Computed values

compound & case & theory & remark & change of the top interface's conduction-band barrier relative to the unmodified interface [eV] \\
\hline
shorted FeCAP made of (001)-oriented Pca21 Hf0.5Zr0.5O2 and Mo(110) electrodes & N = 8 cation planes, ordered solid solution, bcc Mo coherently strained to the film, abrupt single-domain slab, P measured from cubic Fm-3m fluorite, one monolayer of Ru in place of the top electrode's first plane, polarized away from the top interface & PBEsol on r2SCAN+rVV10 geometries & not checked against measurements & 0.26 \\
a shorted capacitor of wurtzite Al0.67Sc0.33N (0001) between Ti-ended TiN(111) electrodes & 8 cation planes thick, ordered alloy with zigzag chains of the rarer cation, rock-salt TiN strained to fit the film, abrupt single-domain model, with Mo in place of the metal of the electrode's first plane at its top interface, polarized away from the top interface & PBEsol on r2SCAN+rVV10 geometries & not checked against measurements; the electrode is strained by up to 5.6%; an electrode reconstructed & 0.10 \\
a shorted capacitor of polar (Pca21) Hf0.5Zr0.5O2 (001) between W(110) electrodes & 8 cation planes thick, ordered alloy, bcc W strained to fit the film, abrupt single-domain model, polarization counted from cubic fluorite, with Pt in place of the metal of the electrode's first plane at its top interface, polarized toward the top interface & r2SCAN+rVV10 & not checked against measurements; an electrode reconstructed & 1.11 \\
short-circuited Pt(111)/wurtzite Al0.67Sc0.33N(0001)/Pt(111) capacitor & 8-cation-plane film, zigzag-chain ordered alloy, fcc Pt electrodes strained in-plane to match the film, sharp interfaces, single domain, Al monolayer in place of the interfacial Pt plane of the top electrode, P directed away from the top interface & LDA on r2SCAN+rVV10 geometries & not checked against measurements; an electrode reconstructed & 0.23 \\